Simulation summary

Compound & Symmetry & System & Functional & Substitution energy E$_{sub}$ [eV] \\
\hline
Cu$_{2}$ZnSiS$_{2}$Te$_{2}$ & C2, No. 5 & substitutional selenium impurity at the sulfur site (SeS), substituted fraction x = 1/8 & PBEsol & 0.37 \\